With DFT-HSE06, we obtain for the Li–Mg complex (Li(Ga)–Mg(Ga)) in gallium mononitride (total spin moment of 2 μB in the +1 charge state and 1 μB in the 0 charge state) (remark: the same atoms are lower as another defect; such values missed their lab check) a 1D effective phonon energy ħΩ, charge +1, +1/0 CCD of 38 meV, a relaxation energy in charge state 0, from the equilibrium geometry of charge state +1 of 1.04 eV, a Huang–Rhys factor in charge state 0, starting from the geometry of charge state +1 of 23, a 1D effective phonon energy ħΩ, charge 0, +1/0 CCD of 42 meV and a full width at half maximum of the emission band at 0 K for electron capture at charge +1 of 0.51 eV.

Calculations on the Ba–F complex (Ba(Hf)–F(O)) in monoclinic hafnium(IV) oxide (P21/c) (3-fold Hf-coordinated O site, mean distance 2.08 Å, total magnetic moment 1 μB for q = +2 and 0 μB for q = +1) with DFT-r2SCAN (remark: one charge would lose its carrier to a band; such values missed their lab check) yield a 1D effective phonon energy ħΩ, charge +2, +2/+1 CCD of 20 meV, a relaxation energy in charge state +1, from the equilibrium geometry of charge state +2 of 1.21 eV, a Huang–Rhys factor in charge state +1, starting from the geometry of charge state +2 of 36, a 1D effective phonon energy ħΩ, charge +1, +2/+1 CCD of 28 meV and a full width at half maximum of the emission band at 0 K for electron capture at charge +2 of 0.56 eV.

With DFT-r2SCAN, we obtain for a Ba dopant on a Zr site in m-zirconium(IV) oxide (total spin moment of 2 μB in the +2 charge state and 1 μB in the +1 charge state) (remark: the same atoms are lower as another defect; one charge would lose its carrier to a band; such values missed their lab check) a 1D effective phonon energy ħΩ, charge +2, +2/+1 CCD of 27 meV, a relaxation energy in charge state +1, from the equilibrium geometry of charge state +2 of 0.98 eV, a Huang–Rhys factor in charge state +1, starting from the geometry of charge state +2 of 23, a 1D effective phonon energy ħΩ, charge +1, +2/+1 CCD of 36 meV and a full width at half maximum of the emission band at 0 K for electron capture at charge +2 of 0.46 eV.

With DD-r2SCAN, we obtain for a Ti vacancy in anatase (titanium(IV) oxide) (N↑ − N↓ equivalent to 2 μB at q = 0 and 1 μB at q = -1, higher-lying local minimum at q = 0) (remark: one charge is never the lowest (negative U); one vibration describes it poorly; such values missed their lab check) a 1D effective phonon energy ħΩ, charge 0, 0/-1 CCD of 17 meV, a Huang–Rhys factor in charge state -1, starting from the geometry of charge state 0 of 76, a 1D effective phonon energy ħΩ, charge -1, 0/-1 CCD of 25 meV and a full width at half maximum of the emission band at 0 K for electron capture at charge 0 of 0.43 eV.

Calculations on a Ca dopant on a La site in rhombohedral lanthanum aluminium oxide (R-3c) (total spin moment of 2 μB in the +1 charge state and 1 μB in the 0 charge state) with HISS (remark: such values missed their lab check) yield a 1D effective phonon energy ħΩ, charge +1, +1/0 CCD of 30 meV, a relaxation energy in charge state 0, from the equilibrium geometry of charge state +1 of 1.37 eV, a Huang–Rhys factor in charge state 0, starting from the geometry of charge state +1 of 35, a 1D effective phonon energy ħΩ, charge 0, +1/0 CCD of 34 meV and a full width at half maximum of the emission band at 0 K for electron capture at charge +1 of 0.59 eV.

With DD-r2SCAN, we obtain for a N interstitial in hafnium zirconate (Pc) (N↑ − N↓ equivalent to 1 μB at q = +4 and 0 μB at q = +3, higher-lying local minimum at q = +3) (remark: one charge is never the lowest (negative U); an unsure charge correction; such values missed their lab check) a 1D effective phonon energy ħΩ, charge +4, +4/+3 CCD of 35 meV, a relaxation energy in charge state +3, from the equilibrium geometry of charge state +4 of 2.03 eV, a Huang–Rhys factor in charge state +3, starting from the geometry of charge state +4 of 45, a 1D effective phonon energy ħΩ, charge +3, +4/+3 CCD of 42 meV and a full width at half maximum of the emission band at 0 K for electron capture at charge +4 of 0.67 eV.

With DD-r2SCAN, we obtain for a Zn dopant on a Ti site in tetragonal strontium titanium trioxide (total spin moment of 0 μB in the 0 charge state and 1 μB in the -1 charge state) (remark: one charge is never the lowest (negative U); one vibration describes it poorly; depends on the cell's size; may include a distortion of the host itself; such values missed their lab check) a 1D effective phonon energy ħΩ, charge 0, 0/-1 CCD of 59 meV and a 1D effective phonon energy ħΩ, charge -1, 0/-1 CCD of 27 meV.

With DFT-r2SCAN, we obtain for a Fe dopant on a Ge site in rutile germanium(IV) oxide (P42/mnm) (total spin moment of 3 μB in the +1 charge state and 2 μB in the 0 charge state) (remark: one charge would lose its carrier to a band; such values missed their lab check) a 1D effective phonon energy ħΩ, charge +1, +1/0 CCD of 50 meV, a relaxation energy in charge state 0, from the equilibrium geometry of charge state +1 of 0.61 eV, a Huang–Rhys factor in charge state 0, starting from the geometry of charge state +1 of 8.9, a 1D effective phonon energy ħΩ, charge 0, +1/0 CCD of 53 meV and a full width at half maximum of the emission band at 0 K for electron capture at charge +1 of 0.50 eV.